Computed values

## atomic I adsorbed on Ru/Si-terminated CsCl-type RuSi(110) precovered with 16.5 Ru per nm², lateral cell area: 0.97 nm²
RPBE//rev-vdW-DF2 results
remark: the same calculation in rev-vdW-DF2 missed its lab check on clean surfaces; the program warned about an electronic state
Ead (negative = bound): -2.99 eV
shift in adsorption energy vs. the clean surface (positive if weaker): -0.88 eV

## Si3H8 adsorbed on Si-terminated NbSi2(10-12) precovered with 9.1 Cl per nm², 1.53 nm² cell
RPBE//rev-vdW-DF2 results
remark: the same calculation in rev-vdW-DF2 missed its lab check on clean surfaces; the surface itself rearranges; an adsorbed state may be short-lived; it may split as it lands; the layer has a lower arrangement that the search missed; the search may have missed a lower arrangement of the layer; may include a further rebuilding of the surface
Ead (negative = bound): 0.35 eV

## Zr(NEtMe)4 adsorbed on fluorinated bixbyite In2O3(111), with 3.4 bridging F per nm², adsorbed without dissociation, 0.56/nm²
HSE06-D3//r2SCAN+rVV10 results
remark: not checked against measurements; a bond of the surface opens
energy of adsorption, negative when adsorption is favorable: -2.92 eV

## SiF4 adsorbed on Si-terminated TaSi2(10-12) precovered with 3.9 Cl per nm², 1.53 nm² cell
optB88-vdW//rev-vdW-DF2 results
remark: the same calculation in rev-vdW-DF2 missed its lab check on clean surfaces
Ead (negative = bound): -0.36 eV
shift in adsorption energy vs. the clean surface (positive if weaker): -0.06 eV

## SiH(NMe2)3 adsorbed on Si(100)-(2×1), with one F on each dimer atom, adsorbed without dissociation, 0.85/nm²
r2SCAN+rVV10 results
remark: not checked against measurements
energy of adsorption, negative when adsorption is favorable: -0.59 eV

## O3 adsorbed on the Ir(111) surface with 1.9 preadsorbed Cp ligands per nm², lateral cell area: 1.61 nm²
optB88-vdW//rev-vdW-DF2 results
remark: the same calculation in rev-vdW-DF2 missed its lab check on clean surfaces; includes a transfer of charge that depends on the cell, and is probably overstated; an adsorbed state may be short-lived; only a state on top of the layer, and a chemisorbed one may have been missed; it may split as it lands; the layer has a lower arrangement that the search missed
Ead (negative = bound): -1.04 eV

## NH2 adsorbed on the bare (100) facet of Ni, adsorbed without dissociation, 1.04/nm²
vdW-DF2 results
remark: the same calculation in r2SCAN+rVV10 missed its lab check
energy of adsorption, negative when adsorption is favorable: -2.86 eV

## CHCOH adsorbed on Al/Ru-terminated RuAl(110)
r2SCAN+rVV10//rev-vdW-DF2 results
remark: the same calculation in rev-vdW-DF2 missed its lab check; the slab's lower magnetic state isn't used
Ead (negative = bound): -3.74 eV
formation energy (gas-phase references: CH4, H2O, H2): 2.25 eV

## TaCl5 adsorbed on the clean GaN(10-10) surface, adsorbed without dissociation, 1.01/nm²
rev-vdW-DF2//r2SCAN+rVV10 results
remark: not checked against measurements; partly dissociated, with a bond stretched by over 18%
energy of adsorption, negative when adsorption is favorable: -3.80 eV

## Ni(dmap)2 adsorbed on Al/Ni-terminated NiAl(110) precovered with 1.8 CH3CH(CH2)CH3 per nm², 1.64 nm² cell, dmap: 1-dimethylamino-2-propoxide
optB88-vdW//rev-vdW-DF2 results
remark: the same calculation in rev-vdW-DF2 missed its lab check on clean surfaces
Ead (negative = bound): -2.67 eV
shift in adsorption energy vs. the clean surface (positive if weaker): -0.34 eV

## acetylacetone (enol) adsorbed on α-quartz SiO2(0001) with 9.7 F per nm², coverage 0.70 per nm², intact
HSE06-D3//r2SCAN+rVV10 results
remark: not checked against measurements
energy of adsorption, negative when adsorption is favorable: -0.38 eV

## Cl(ads) on Al3Ti(110) (Al termination, Al(CH3) precoverage 5.7 nm⁻²), lateral cell area: 1.4 nm²
optB88-vdW//rev-vdW-DF2 results
remark: the same calculation in rev-vdW-DF2 missed its lab check on clean surfaces; an adsorbed state may be short-lived; the layer has a lower arrangement that the search missed; the search may have missed a lower arrangement of the layer
Ead (negative = bound): -3.82 eV
shift in adsorption energy vs. the clean surface (positive if weaker): -0.12 eV